Simulation summary

When S substituting for Ti at the coincidence interface of C54 TiSi2(001) with Ta-terminated WC-type TaN(0001) (one solute atom per 1.38 nm², matched at 7:19 surface cells, rotated by 4.2°, TaN strained by -1.2% and -1.8%, with a the shortest axis and c the longest) is calculated with r2SCAN (remark: this method missed its lab check; an idealized interface, with no sites tried inside the TaN; the host has moments that may be an artifact; the conductor would break within itself first), the solute-induced change in the work of separation per solute atom in the Rice-Wang model, solute on the TaN side after fracture (negative = embrittling) is -3.90 eV and the change in ideal work of separation per unit area on solute segregation, solute remaining on the TaN surface is -0.45 J m-2. When Cl⁻ production by DEA to gas-phase ReO2Cl2 with ReO2Cl as the neutral fragment is calculated with r2SCAN-D4//ωB97X-D3(BJ) (remark: not checked against measurements), the reaction threshold energy from thermochemistry at 0 K is -0.09 eV. We ran r2SCAN+rVV10 on HfO2 in the antipolar Pbca structure, dual-substituted on the cation sublattice with 6.25% Y and 6.25% Ta (fully relaxed Hf28Y2Ta2O64 supercell, one special quasi-random structure) and found that its Bader charge of Y (average) is 2.25 e, its Bader charge of Hf (average) is 2.73 e, its Bader charge of Ta (average) is 3.05 e and its Bader charge of O (average) is -1.36 e. We ran B2GP-PLYP-D3(BJ)//ωB97X-D3(BJ) on the gas-phase dissociation Zr(CH2Ph)Cl3 → ZrCl3 + CH2Ph (remark: not checked against measurements; spin-contaminated) and found that its 0 K bond dissociation energy is 3.00 eV. We ran transition-state theory on rev-vdW-DF2//r2SCAN+rVV10 on the reaction N-Hf(NEtMe)3* + NH3 → N-Hf(NH2)(NEtMe)2* + HNEtMe (co-reactant's ligand exchange; following N-H* + Hf(NEtMe)4 → N-Hf(NEtMe)3* + HNEtMe; the grafted Hf is bonded to one NH and one NH2 of the surface) on (0001) surface of β-Si3N4 covered by 6.0 NH2 and 6.0 NH per nm² (cell cross-section 1.50 nm² parallel to the surface) (remark: r2SCAN+rVV10 missed its lab check on barriers) and found that its log10 of the rate in s⁻¹ per unoccupied site for gas-phase reactant at 1 Torr crossing the barrier at 100 °C is -1.1, its log10 of the rate in s⁻¹ per unoccupied site for gas-phase reactant at 1 Torr crossing the barrier at 200 °C is -0.4, its log10 of the rate in s⁻¹ per unoccupied site for gas-phase reactant at 1 Torr crossing the barrier at 300 °C is 0.1, its log10 of the rate in s⁻¹ per unoccupied site for gas-phase reactant at 1 Torr crossing the barrier at 400 °C is 0.5, its log k (base 10, s⁻¹) referenced to the adsorbed state, T = 100 °C is 2.0 and its log k (base 10, s⁻¹) referenced to the adsorbed state, T = 200 °C is 4.3. We ran PBE0-D3(BJ) on r2SCAN+rVV10 geometries on the reaction Si-N + HF → Si-F + H-N of one molecule with one Si-N bond in hydrogenated silicon nitride glass (SiN:H, H atomic fraction 20%) represented by Si44N62H26 (at one 1.78 Å bond chosen for a low-lying TS, where the attacked Si has 4 N neighbors and the leaving N has 1 H and 2 Si, at 112° and 133° to the bond) (remark: the glass is a bond-switching model; the highest of 2 saddles; the attacked bond doesn't fully break; a higher saddle may lie on the way) and found that its calculated HOMO–LUMO gap of the transition-state cell at Γ is 5.73 eV. When atomic Cl adsorbed on Si-terminated NiSi2(111) is calculated with r2SCAN+rVV10//rev-vdW-DF2 (remark: the same calculation in rev-vdW-DF2 missed its lab check on binding energies), the adsorption free energy in the harmonic approximation at 200 °C and 10 Pa is -2.70 eV, the adsorption free energy in the harmonic approximation at 300 °C and 10 Pa is -2.50 eV and the adsorption free energy in the harmonic approximation at 400 °C and 10 Pa is -2.30 eV. When an In atom (bonded to 6 O at 2.03 to 2.59 Å) in amorphous In2O3 (defect-free, quenched sample 4) is calculated with HSE06 on r2SCAN geometries (remark: such values missed their lab check, which had only other elements; a learned potential made the glass), the quadrupole coupling constant C_Q of ¹¹⁵In is -283 MHz. When an interstitial Au atom in cubic TaC (tantalum carbide) [#225] is calculated with optB86b-vdW on r2SCAN geometries (remark: not checked against measurements; it pushes an atom of C off its site), the impurity formation energy of Au with μ_Au = E_bulk(Au) is 10.09 eV. We ran LC-ωPBE on an N dangling bond (backed by three Ga) near the interface of Al2O3 on GaN(0001) (1.1 Å into the GaN from interface 2, the N face, (000-1), of GaN against Al2O3, total charge 0, reaction: among the atoms of N• + H2, a step that breaks N-H and forms N-H) (remark: one path at one site in one model; the dangling bond's spin starts on another atom; not checked against measurements) and found that its reaction energy (negative = exothermic) is 0.00 eV. When an O atom (bonded to 1 In, 1 Ga and 2 Zn; 2.50 Å from the defect) at interstitial H (charge -1; as H on metal; nearest metals Ga at 1.6 Å, In at 2.5 Å, In at 2.5 Å, Zn at 2.6 Å and Ga at 2.6 Å) in InGaZnO4 (amorphous, low density, 5.53 g/cm³) is calculated with r2SCAN (remark: such values missed their lab check; a learned potential made the glass; usually not the lowest form at this charge), the oxygen-17 quadrupolar coupling C_Q is 2.22 MHz and the electric field gradient asymmetry parameter is 0.75. When the reaction ring-C6* → chain-C6* on Al/Sc-terminated Al3Sc(111) (chain-C6: a chain of bare carbon atoms, ring-C6: a ring of bare carbon atoms) is calculated with rev-vdW-DF2 (remark: not checked against measurements), the energy of reaction with all species adsorbed separately is 0.76 eV.